DFT results

DFT (r2SCAN) predicts that H-decorated O vacancy near the interface of amorphous ZrO2 on amorphous Al2O3 (a-Al2O3 side of interface 1, d = 0.1 Å) (remark: one site in one model; the glass itself may hold the carrier; the same calculation in HSE06 missed its lab check) has a (0/-1) charge transition level above the a-ZrO2 VBM of 3.95 eV.